[HSE06 on r2SCAN geometries] amorphous InGaZnO4, In atom (neighbours O at 2.13, 2.18, 2.20 and 2.33 Å; nearest metal Zn at 3.07 Å; 2.33 Å from the defect) with the most spin in its sphere at an O vacancy with one H 2.5 Å away (charge 0; as H on metal; the missing O was bonded to 2 In and 2 Zn; the metals nearest to the vacant site are In at 2.3 Å, Zn at 2.4 Å, Zn at 2.4 Å, In at 2.8 Å and Zn at 2.9 Å) (remark: a learned potential made the glass; it may ionize in a larger cell; this form is never the stable one in HSE06): s-projected atomic spin population (PAW sphere) = 0.203 electrons, p spin population ρp inside the atom's PAW sphere = 0.025 electrons, on-site d spin population (PAW sphere) = 0.009 electrons